With r2SCAN on HSE06 geometries, we obtain for the F_O-F_i complex in bixbyite diindium trioxide (charge +1, spin 1/2, about C1 symmetry, nucleus: In with 6 O at 2.09 to 2.22 Å, 2.09 Å from the atom with the most spin) (remark: the isotropic part lacks core polarization) a Fermi contact hyperfine parameter a of ¹¹⁵In of -242 MHz and an axial hyperfine parameter b for indium-115 (with A∥ = a + 2b) of 4.70 MHz. With PBEsol on HSE06 geometries, we obtain for the point defect N_i in monoclinic indium gallium zinc oxide (InGaZnO4) [P2/m] (Ga and Zn ordered in rows, charge +2, spin 1/2, about Cs symmetry, nucleus: In with 6 O at 2.10 to 2.39 Å, 3.07 Å from the atom with the most spin, mean of 2 alike) (remark: the isotropic part lacks core polarization) a Fermi contact hyperfine parameter a of ¹¹⁵In of 88.8 MHz and an axial hyperfine parameter b for indium-115 (with A∥ = a + 2b) of 4.25 MHz.